Simulation summary

According to DD-r²SCANH, Mg6GeO8 (Fm-3m) (+1.6% biaxial strain in the (001) plane) has a computed direct gap Eg,dir of 7.822 eV. At the DFT-HSE06 level, MgPbF4 (Cmcm) (with the lattice vectors of BaMgF4) shows a computed bandgap of 6.6 eV. At the vdW-DF-C09 level, H2MnO2 (C2/m) shows a net spin moment of 0.0 μB/atom. According to vdW-DF2, Ta2Mg2O7 (Fd-3m) (remark: without LO-TO splitting) has a highest phonon wavenumber at q = 0 (without LO–TO splitting) of 896 cm-1.